Simulation summary

1. methylated a-SiO₂ slab modeling SiOCH, bearing 2.8 Si-CH₃ groups and 1.4 OH groups per nm², bis(cyclopentadienyl)ruthenium adsorbed on a full inhibitor layer of butylphosphonic acid (bound by BuPO3H2 + OH* → PC4H10O3* + H2O; 0.7 per nm²), 1.45 nm² cell: transition-state theory on rev-vdW-DF2//r²SCAN+rVV10 (remark: not checked against measurements; one patch of a glass that a learned potential made; the slab may have a lower form; with estimated vibrations) Arrhenius E_a for molecular desorption at 250 °C 0.55 eV, decadic logarithm of the molecular desorption rate constant in s⁻¹ at 150 °C 9.7, decadic logarithm of the molecular desorption rate constant in s⁻¹ at 250 °C 11.0, decadic logarithm of the molecular desorption rate constant in s⁻¹ at 350 °C 11.8
2. a-Al₂O₃ (7.2 OH/nm²), MoO2Cl2 adsorbed on a full inhibitor layer of CF3COOH (bound by CF3COOH + OH* → C2O2F3* + H2O; 3.6 per nm²), less one molecule per cell,, 1.11 nm² cell: transition-state theory on HSE06-D3(BJ)//r²SCAN+rVV10 (remark: not checked against measurements; one patch of a glass that a learned potential made; the slab has a lower form; with estimated vibrations) Arrhenius E_a for molecular desorption at 400 °C 1.18 eV, decadic logarithm of the molecular desorption rate constant in s⁻¹ at 250 °C 7.1, decadic logarithm of the molecular desorption rate constant in s⁻¹ at 400 °C 9.7, decadic logarithm of the molecular desorption rate constant in s⁻¹ at 550 °C 11.3
3. amorphous Si₃N₄ with surface densities of 4.3 NH₂ and 4.3 NH per nm², Mo(CO)6 adsorbed on a full inhibitor layer of CF3COOH (bound by CF3COOH + NH2* → C2O2F3* + NH3; 3.4 per nm²), 1.16 nm² cell: transition-state theory on ωB97M-V//r²SCAN+rVV10 (remark: not checked against measurements; one patch of a glass that a learned potential made; the slab has a lower form; with estimated vibrations) Arrhenius E_a for molecular desorption at 250 °C 0.58 eV, decadic logarithm of the molecular desorption rate constant in s⁻¹ at 150 °C 9.5, decadic logarithm of the molecular desorption rate constant in s⁻¹ at 250 °C 10.8, decadic logarithm of the molecular desorption rate constant in s⁻¹ at 350 °C 11.7
4. bare TiN(100) surface, 1,2-ethanedithiol adsorbed, 1.16 nm² cell: transition-state theory on rev-vdW-DF2//r²SCAN+rVV10 (remark: not checked against measurements; its electronic state is in doubt) Arrhenius E_a for molecular desorption at 250 °C 1.00 eV, decadic logarithm of the molecular desorption rate constant in s⁻¹ at 150 °C 5.4, decadic logarithm of the molecular desorption rate constant in s⁻¹ at 250 °C 7.7, decadic logarithm of the molecular desorption rate constant in s⁻¹ at 350 °C 9.2, decadic logarithm of the molecular desorption rate constant in s⁻¹ at 450 °C 10.3
5. pristine Cu(111), Co(CO)3(NO) adsorbed, 0.88 nm² cell: transition-state theory on r²SCAN+rVV10 Arrhenius E_a for molecular desorption at 250 °C 1.07 eV, log10(ν_des / s⁻¹) for desorption of the intact molecule at 250 °C 18.2, decadic logarithm of the molecular desorption rate constant in s⁻¹ at 150 °C 5.4, decadic logarithm of the molecular desorption rate constant in s⁻¹ at 250 °C 7.9, decadic logarithm of the molecular desorption rate constant in s⁻¹ at 350 °C 9.5, decadic logarithm of the molecular desorption rate constant in s⁻¹ at 450 °C 10.7
6. a-TiO₂ (4.1 OH/nm²), dicarbonyl(cyclopentadienyl)(ethyl)ruthenium adsorbed, 1.46 nm² cell: transition-state theory on HSE06-D3(BJ)//r²SCAN+rVV10 (remark: not checked against measurements; one patch of a glass that a learned potential made) Arrhenius E_a for molecular desorption at 250 °C 1.06 eV, decadic logarithm of the molecular desorption rate constant in s⁻¹ at 150 °C 5.3, decadic logarithm of the molecular desorption rate constant in s⁻¹ at 250 °C 7.8, decadic logarithm of the molecular desorption rate constant in s⁻¹ at 350 °C 9.4, decadic logarithm of the molecular desorption rate constant in s⁻¹ at 450 °C 10.5
7. pristine Ru(0001), MoF6 adsorbed, 1.01 nm² cell: transition-state theory on optB88-vdW//r²SCAN+rVV10 (remark: not checked against measurements) Arrhenius E_a for molecular desorption at 250 °C 1.52 eV, decadic logarithm of the molecular desorption rate constant in s⁻¹ at 150 °C -0.5, decadic logarithm of the molecular desorption rate constant in s⁻¹ at 250 °C 2.9, decadic logarithm of the molecular desorption rate constant in s⁻¹ at 350 °C 5.3, decadic logarithm of the molecular desorption rate constant in s⁻¹ at 450 °C 6.9
8. pristine Mo(110), tetrakis(dimethylamido)hafnium adsorbed, 1.12 nm² cell: transition-state theory on rev-vdW-DF2//r²SCAN+rVV10 (remark: this method missed its lab check on desorption) Arrhenius E_a for molecular desorption at 250 °C 3.23 eV, decadic logarithm of the molecular desorption rate constant in s⁻¹ at 150 °C -15.3, decadic logarithm of the molecular desorption rate constant in s⁻¹ at 250 °C -7.9, decadic logarithm of the molecular desorption rate constant in s⁻¹ at 350 °C -3.0, decadic logarithm of the molecular desorption rate constant in s⁻¹ at 450 °C 0.6
9. AlN(0001) with every outermost Al atom capped, 75% by NH₂ and 25% by NH₃, bis(dimethylamino)dimethylsilane adsorbed, 1.00 nm² cell: transition-state theory on r²SCAN+rVV10 (remark: not checked against measurements; the polar slab has an unscreened field) Arrhenius E_a for molecular desorption at 250 °C 0.50 eV, log10(ν_des / s⁻¹) for desorption of the intact molecule at 250 °C 17.7, decadic logarithm of the molecular desorption rate constant in s⁻¹ at 150 °C 11.7, decadic logarithm of the molecular desorption rate constant in s⁻¹ at 250 °C 12.9
10. amorphous HfO2 with 6.7 OH per nm², bis(ethylcyclopentadienyl)ruthenium adsorbed on a full inhibitor layer of (dimethylamino)trimethylsilane (bound by SiMe3(NMe2) + H* → SiC3H9* + C2H7N; 2.5 per nm²), less one molecule per cell,, 1.19 nm² cell: transition-state theory on r²SCAN+rVV10 (remark: not checked against measurements; one patch of a glass that a learned potential made; with estimated vibrations) Arrhenius E_a for molecular desorption at 250 °C 0.94 eV, log10(ν_des / s⁻¹) for desorption of the intact molecule at 250 °C 18.2, decadic logarithm of the molecular desorption rate constant in s⁻¹ at 150 °C 7.0, decadic logarithm of the molecular desorption rate constant in s⁻¹ at 250 °C 9.2, decadic logarithm of the molecular desorption rate constant in s⁻¹ at 350 °C 10.6
11. bare W(110), H2 adsorbed on a full inhibitor layer of hexafluoroacetylacetone (enol) (bound by Hhfac → C5HO2F6* + ½ H2; 2.0 per nm²), 1.48 nm² cell: transition-state theory on r²SCAN+rVV10 (remark: this method missed its lab check on layers' densities and losses; the adsorbed molecule has a nearly broken bond) Arrhenius E_a for molecular desorption at 250 °C 0.60 eV, log10(ν_des / s⁻¹) for desorption of the intact molecule at 250 °C 15.1, decadic logarithm of the molecular desorption rate constant in s⁻¹ at 150 °C 8.0, decadic logarithm of the molecular desorption rate constant in s⁻¹ at 250 °C 9.4, decadic logarithm of the molecular desorption rate constant in s⁻¹ at 350 °C 10.3, decadic logarithm of the molecular desorption rate constant in s⁻¹ at 450 °C 10.9
12. bare Si₀.₅Ge₀.₅(100) in the p(2×2) buckled-dimer reconstruction, SiH3Cl adsorbed, 1.22 nm² cell: transition-state theory on HSE06-D3(BJ)//r²SCAN+rVV10 (remark: not checked against measurements; one random arrangement of the alloy) Arrhenius E_a for molecular desorption at 250 °C 0.49 eV, decadic logarithm of the molecular desorption rate constant in s⁻¹ at 150 °C 9.3, decadic logarithm of the molecular desorption rate constant in s⁻¹ at 250 °C 10.5, decadic logarithm of the molecular desorption rate constant in s⁻¹ at 350 °C 11.2, decadic logarithm of the molecular desorption rate constant in s⁻¹ at 450 °C 11.7